Simulation summary

Calculations on Si: the Si(001) surface with 2 P and 2 H added, structure 7e225c with PBEsol yield an energy relative to the initial configuration of 0.04 eV.